First-principles data

Compound & Symmetry & System & Functional & Remark & Result \\
\hline
BN & F-43m, No. 216 & molybdenum interstitial defect (Mo$_\text{i}$), N$_{defect}$ = 1E+20 cm-3, zero defect charge & PBEsol (partly with r2SCAN force constants) + T-matrix and Boltzmann transport & the same calculation in r2SCAN missed its lab check; from a small supercell, whose images affect the defect strongly & lattice thermal conductivity at 200 K 231 W/(m K); lattice thermal conductivity at 400 K 160 W/(m K); lattice thermal conductivity at 600 K 151 W/(m K) \\
amorphous In-Ga-Zn-O (In:Ga:Zn = 4:1:1) & - & Zn atom (bonded to 5 O at 2.00 to 2.20 Å), defect-free, melt-quenched sample 6 & r2SCAN with semicore states & such values missed their lab check; a learned potential made the glass & quadrupole coupling C_Q of ⁶⁷Zn -12.0 MHz \\
2×1-reconstructed Si(100) surface with each dimer atom capped by a single hydrogen atom & - & reaction Si-H* + BEt3 → Si-BEt2* + C2H6 (ligand exchange on a hydrogen-ended surface), cell area 1.18 nm² & r2SCAN+rVV10 & - & length of the new B-Si bond in the product 2.03 Å \\
bare m-HfO$_2$(-111) surface & - & Cl atom (in Cl3Ge; bonded to Ge) of reacted GeCl4 (split into Cl3Ge (on Hf and O) and Cl (on Hf)), surface coverage 0.76 nm⁻² & r2SCAN+rVV10 & other products may be lower & bond length Cl-Ge 2.10 Å; height above the adsorbate-free surface's top heavy atom 3.2 Å \\
Al$_2$O$_3$/As-terminated GaAs(001) & - & As atom (bonded to 2 Ga at 2.40 to 2.42 Å and 1 Al at 2.68 Å; 0.0 Å from the defect's centre; 0.7 Å into the GaAs from the interface) at an As dangling bond (backed by two Ga and one Al) (charge -1; 0.7 Å into the GaAs from the interface) in a stack & HSE & one small model of the interface & intrinsic-atomic-orbital (IAO) charge of As (ground state) -0.37 e \\
N$_2$ at the H-terminated 4H-SiC(0001) surface, one H atom per topmost Si & - & molecular adsorption, coverage 1.02 nm⁻² & r2SCAN+rVV10 & - & deformation energy of the surface 0.00 eV; deformation energy of the adsorbate 0.00 eV; interaction energy of the deformed adsorbate and surface -0.07 eV; nonlocal dispersion term of the adsorption energy -0.06 eV; zero-point energy change on adsorption 0.01 eV; highest harmonic wavenumber of the adsorbate 2426 cm-1 \\
atomic Cl on the Al/Co-terminated CoAl(110) surface & - & 1.5 Cl atoms/nm², most stable site & rev-vdW-DF2 & this method missed its lab check on pure metals & adsorption energy (Cl taken from gaseous HCl minus ½ H2, negative if exothermic) -1.53 eV \\
amorphous Ga-Zn mixed oxide with a molar Ga-to-Zn ratio of 1:2 & - & O atom (bonded to 3 Zn at 1.83 to 1.97 Å), defect-free, melt-quenched sample 4 & LAK on r2SCAN geometries & such values missed their lab check; a learned potential made the glass & quadrupole coupling C_Q of ¹⁷O 4.84 MHz \\
amorphous In-Ga-Zn-O (In:Ga:Zn = 3:2:1) & - & O atom (bonded to 2 In, 1 Ga and 1 Zn at 1.85 to 2.26 Å), defect-free, melt-quenched sample 4 & r2SCAN with semicore states & such values missed their lab check; a learned potential made the glass & quadrupole coupling C_Q of ¹⁷O -2.83 MHz \\
Ti substituting for Hf in a stack of monoclinic HfO$_2$(010) sandwiched between Mo(110) electrodes with 5.6 extra O atoms/nm² & - & interface 2, m-HfO$_2$ side, 10.5 Å from the electrode's surface plane, site bonded to 7 O, 9.4×10¹³ /cm² & HSE & one site in one model & charge state at the electrode's Fermi level -1 e; number of Bader electrons that the electrode gains from the defect -0.39; length of the Ti atom's shortest bond, to O 2.000 Å; Bader charge of the Ti atom 2.10 e \\
addition channel of the gas-phase OsO$_4$ + GeH$_4$ reaction leading to OsO$_2$(GeH$_3$O)(OH) & - & - & ωB97X-D3(BJ) & - & Hirshfeld charge on the Os in the product 0.74 e; Hirshfeld charge on the Ge in the product 0.38 e \\
C interstitial near the Al$_2$O$_3$/4H-SiC(0001) interface & - & 4.4 Å into amorphous Al$_2$O$_3$ from interface 2 (C face, (000-1), of 4H-SiC), bonded to 1 Al + 2 O at charge +2 and to 3 Al + 1 O at charge -2 & TASK & one site in one model; includes a wider rearrangement of the stack; the defect moves or rebonds away from this site; the same calculation in HSE06 missed its lab check & effective correlation energy U (charge -1) 0.69 eV \\
protonolysis reaction ZrCl$_3$I(g) + HI(g) → ZrCl$_2$I$_2$(g) + HCl(g) & - & - & transition-state theory with Eckart tunneling on ωB97M-V//ωB97X-D3(BJ) & this method missed its lab check on rates & log10 of the rate constant in cm³ molecule⁻¹ s⁻¹ (100 °C, high-pressure limit) -19.3; log10 of the rate constant in cm³ molecule⁻¹ s⁻¹ (200 °C, high-pressure limit) -18.0; log10 of the rate constant in cm³ molecule⁻¹ s⁻¹ (300 °C, high-pressure limit) -17.1; log10 of the rate constant in cm³ molecule⁻¹ s⁻¹ (400 °C, high-pressure limit) -16.4 \\
reaction Co(EtCp)2* → Co(EtCp)* + (EtCp)* on Si-terminated CoSi2(111) precovered with 8.1 H per nm² & - & supercell area of 1.49 nm² & harmonic transition-state theory on optB88-vdW//rev-vdW-DF2 & the same calculation in rev-vdW-DF2 missed its lab check on clean surfaces' barriers; the layer has a lower arrangement that the search missed; any barrier to entering the layer is left out; the saddle is mainly another motion than the bond's breaking; may be too fast, as any rise to the separated fragments isn't counted & log10 of the reaction probability per collision from the gas (300 °C, if the layer doesn't block it) -4.6 \\
ZrN & Fm-3m & P migration by the interstitial mechanism, at rest P takes a site of N and pushes that atom out & RPBE on rescaled r2SCAN geometries & not checked against measurements; the small cell strains the saddle, raising its energy & migration barrier for diffusion in three dimensions (without zero-point energy) 2.68 eV; migration barrier for diffusion in three dimensions (with zero-point energy from r2SCAN) 2.65 eV \\
amorphous In-Zn mixed oxide with a molar In-to-Zn ratio of 2:1 & - & Zn atom (with a share of the trapped electrons; neighbours O at 1.98, 1.98 and 2.18 Å; nearest metal In at 2.58 Å; 1.77 Å from the defect) at an O vacancy (charge 0; the missing O was bonded to 3 In and 1 Zn; nearest metals Zn at 1.8 Å, In at 1.8 Å, In at 2.5 Å, In at 2.7 Å and Zn at 3.8 Å) & HSE06 on r2SCAN geometries & such values missed their lab check; a learned potential made the glass; the sign means little, as η is near 1 & quadrupole coupling C_Q of ⁶⁷Zn -19.1 MHz; field-gradient asymmetry η 0.96 \\
fluorinated α-Al2O3(0001), with 15.3 F per nm² & - & reaction Al(CH3COO)* + F* + CH3COOH(g) → Al(CH3COO)2* + HF(g) at a top Al atom (originally bonded to 3 O and 3 F), 1.37 nm² cell & rev-vdW-DF2//r2SCAN+rVV10 & not checked against measurements & reaction energy of the ligand's uptake 0.64 eV \\
zinc blende AlN with Zn on 4.17% of the cation sites and O on 4.17% of the anion sites & - & stress-free, one quasi-random Al46Zn2N46O2 cell & HSE06 on r2SCAN+rVV10 geometries & this method missed its lab check & computed band gap (counting any defect levels) 4.23 eV \\
amorphous In-Ga-Zn oxide (In:Ga:Zn = 1:2:1) & - & Ga atom (bonded to 4 O at 1.82 to 1.92 Å), defect-free, quenched sample 5 & r2SCAN with semicore states & such values missed their lab check; a learned potential made the glass & quadrupole coupling C_Q of ⁷¹Ga 24.5 MHz \\
exchange reaction HfH$_3$(CH$_3$O)(g) + AlH$_3$(g) → HfH$_4$(g) + AlH$_2$(CH$_3$O)(g) & - & - & ωB97M-V//ωB97X-D3(BJ) & not checked against measurements & reaction enthalpy at 298 K 85.3 kJ/mol; Gibbs energy of reaction at 100 °C and 1 bar 85.2 kJ/mol; Gibbs energy of reaction at 200 °C and 1 bar 84.8 kJ/mol; Gibbs energy of reaction at 300 °C and 1 bar 84.3 kJ/mol; Gibbs energy of reaction at 400 °C and 1 bar 83.7 kJ/mol \\
single Y adatom on TiN(111) with 1 ML of O occupying the sites of the next N layer & - & - & rev-vdW-DF2 & the same calculation in r2SCAN+rVV10 missed its lab check on metal adatoms; an idealized termination & adsorption energy from the free atom (negative if bound) -6.421 eV \\
TiAl$_3$ & I4/mmm, No. 139 & substitutional rhenium on the titanium site (Re$_\text{Ti}$) & r²SCAN & - & Bader charge of Re -3.91 e; magnetic moment of Re 0 μB; relaxation volume -7.6 Å³; shortest Re-Al distance 2.67 Å \\
I/Ru(0001) with 7.9 I atoms nm⁻² adsorbed on the originally clean surface & - & 0.76 nm² supercell & r2SCAN+rVV10 & - & mean Bader charge (added I bonded to 2 Ru) -0.19 e; mean I-Ru bond length (added I bonded to 2 Ru) 2.719 Å \\
amorphous Si3N4 with 4.3 NH2 and 4.3 NH per nm² & - & band of the symmetric N-H stretch of weakly hydrogen-bonded NH2 bonded to Hf and Si (mixed with the symmetric N-H stretch of weakly hydrogen-bonded NH2 bonded to Si; one mode per cell) at the reacting site after the step N-H* + HfCl4 → N-HfCl3* + HCl, 1.2 nm² cell & rev-vdW-DF2 & one small patch, and a learned potential made the glass; the product may have lower forms & mean length of the stretching bonds 1.026 Å \\
aqueous cleavage of the Si-O bond of Si-OH at a bridgehead of the cage Si(OSiH2O)3SiH (a cluster model of SiO2) by acid hydrolysis with H3O⁺ & - & 1 M etchant, 3 more waters treated explicitly, associative channel & LC-ωPBE-D3(BJ)/SMD//B3LYP-D4 & this method missed its lab check; the change with temperature is unreliable; probably too high, as the hydronium must stay beside the bond & log10 of the Eyring rate per bond in s⁻¹ (80 °C, 1 mol/L of etchant) -1.3; log10 of the Eyring rate per bond in s⁻¹ (160 °C, 1 mol/L of etchant) -0.6 \\
C-type Y$_2$O$_3$ & - & substitutional zirconium on the yttrium site paired with an oxygen interstitial (Zr$_\text{Y}$–O$_\text{i}$), most stable configuration of each charge state & HSE & not checked against measurements & relaxation volume (charge -2, Fermi level at the valence band top) 4.7 Å³; relaxation volume (charge -2, Fermi level at the conduction band bottom) -4.5 Å³ \\
atom of hydrogen bound to the silicon-terminated (111) face of NiSi$_2$ already covered with 1.7 PF$_3$ units per square nanometer & - & supercell area of 1.15 nm² & rev-vdW-DF2 & an adsorbed state may be short-lived & shortest bond from adsorbate H to surface Si 1.51 Å \\
Ge atom dissolved interstitially in amorphous SiOCN with 11% H content & - & net charge 0, mean of per-cell minimum-energy sites & r²SCAN & not checked against measurements; the glass is a bond-switching model & solution energy (against bulk Ge) 1.48 eV; solution energy (against a free Ge atom) -2.40 eV \\
a single Au adatom at a B step (with a triangular microfacet) of Al(111) & - & - & RPBE & the same calculation in r2SCAN+rVV10 missed its lab check on barriers & hopping barrier on the upper terrace 0.103 eV; hopping barrier along the step's foot 0.499 eV; barrier for descending the step by a hop, from its upper edge 0.151 eV; Ehrlich-Schwoebel barrier by a hop (descent saddle less terrace saddle) -0.009 eV; barrier for descending the step by exchange, from its upper edge 0.111 eV; Ehrlich-Schwoebel barrier by exchange (descent saddle less terrace saddle) -0.049 eV \\
amorphous In-Zn mixed oxide with a molar In-to-Zn ratio of 1:1 & - & O atom (neighbours In at 2.05 Å (which has 5 O), Zn at 2.16 Å (5 O), In at 2.18 Å (6 O), In at 2.22 Å (6 O)), quenched structure 6, no defects, broadening of 1 eV, energy axis shifted so the ZnO peak matches experiment & r2SCAN with half a core hole & not checked against measurements; a learned potential made the glass & peak cross-section of the O K-edge absorption (1st of 4 peaks) 1.04 Mb; peak cross-section of the O K-edge absorption (2nd of 4 peaks) 0.97 Mb; peak cross-section of the O K-edge absorption (3rd of 4 peaks) 0.73 Mb; peak cross-section of the O K-edge absorption (4th of 4 peaks) 0.45 Mb \\
the gas-phase ligand exchange GaF3 + Ga(CH3)3 → Ga(CH3)F2 + Ga(CH3)2F & - & - & ωB97X-D3(BJ) & - & Ga-F distance (reacting bond in the first reactant) 1.73 Å; Ga-F Mayer bond order (reacting bond in the first reactant) 1.06; Hirshfeld charge on the Ga in the first reactant 0.83 e; Ga-C distance (reacting bond in the second reactant) 1.97 Å; Ga-C Mayer bond order (reacting bond in the second reactant) 1.03; Hirshfeld charge on the Ga in the second reactant 0.52 e \\
WO$_3$ & P2$_1$/c, No. 14 & substitutional selenium on the oxygen site (Se$_\text{O}$), 4e Wyckoff site, 2 W neighbours, mean distance 1.97 Å & HSE & this charge state isn't settled & distance from the Se atom to its nearest neighbour, O (charge +6) 1.75 Å; displacement of the Se atom from the lattice site (charge +6) 2.17 Å; distance from the Se atom to its nearest neighbour, O (charge +4) 1.80 Å; displacement of the Se atom from the lattice site (charge +4) 1.68 Å; distance from the Se atom to its nearest neighbour, O (charge +2) 1.83 Å; displacement of the Se atom from the lattice site (charge +2) 1.16 Å \\